First-principles data

When Ba2PdH2 in I4/mmm is calculated with PBEsol, the density is 5.68 g/cm³ and the states at Fermi level is 0.60 per eV per atom.